## H:Si(001)-2×1, band of the bend of GeH bonded to Ge and two Si (4 modes per cell) at the reacting site before the step BH3(g) + H* → BH2* + H2(g) (at a surface Ge atom next to Ge), supercell cross-section 2.4 nm²
r2SCAN+rVV10 results
remark: not checked against measurements; this method's intensities are noisy on Si and Ge, and weak ones by twofold or more
infrared intensity (per cell, field normal to the surface): 0.8 km/mol

## α-cristobalite SiO2(101) with 4.9 single silanols per nm², band of the O-H stretch of weakly hydrogen-bonded OH bonded to Si (one mode per cell) at the reacting site before the step O-HfCl3* + H2S → O-HfCl2(SH)* + HCl (earlier: HfCl4 binds at O-H and loses Cl as HCl), 1.6 nm² cell
PBEsol results
remark: not checked against measurements; rough, from few k-points
infrared intensity (per cell, summed over both in-plane directions): 770 km/mol

## hydroxylated α-Al2O3(0001) (15.3 bridging OH/nm²), band of the skeletal bend at Mo bonded to five F and O (one mode per cell) at the reacting site before the step O-MoF5* + H2O → O-MoF4(OH)* + HF (earlier: MoF6 binds at O-H and loses F as HF), supercell cross-section 1.4 nm²
rev-vdW-DF2 results
remark: not checked against measurements; less sure, as it couples to atoms that were held
infrared intensity (per cell, field normal to the surface): 11 km/mol

## HfO2(-111) (monoclinic, hydroxylated, terminal OH 2.3/nm², bridging OH 2.3/nm²), band of the rock of CH3 bonded to C (mixed with the twist of CH2 bonded to C and S; C-C stretch of CH3 bonded to C; the higher in wavenumber of 2 such; 2 modes per cell) at the reacting site after the step OH* + EtSH → SEt* + H2O, supercell cross-section 1.3 nm²
rev-vdW-DF2 results
remark: not checked against measurements; the product may have lower forms
infrared intensity (per cell, field normal to the surface): 0.8 km/mol

## β-Si3N4(0001) covered with NH2 (6.0 nm⁻²) and NH (6.0 nm⁻²), band of the scissor of NH2 bonded to Si (4 modes per cell) at the reacting site after the step Mo(CO)6 → Mo(CO)5* + CO, supercell cross-section 1.5 nm²
r2SCAN+rVV10 results
remark: not checked against measurements; the product may have lower forms
infrared intensity (per cell, field normal to the surface): 82 km/mol

## NH2/H-terminated AlN(10-10) (one NH2 on each surface Al, one H on each surface N), band of the bend of NH bonded to three Al (the 3rd highest in wavenumber of 4 such; one mode per cell) at the reacting site after the step N-H* + SiMe3(NMe2) → N-SiMe3* + HNMe2, supercell cross-section 0.9 nm²
r2SCAN+rVV10 results
remark: not checked against measurements; the product may have lower forms
infrared intensity (per cell, field normal to the surface): 15 km/mol

## Ge(110) slab with H atoms on the remaining surface sites, band of the Ge-H stretch of GeH bonded to three Ge (one mode per cell) at the reacting site before the step SiH4(g) → SiH3* + H* (at two bonded surface atoms (bare Ge and bare Ge)), supercell cross-section 1.4 nm²
rev-vdW-DF2 results
remark: not checked against measurements
infrared intensity (per cell, field normal to the surface): 14 km/mol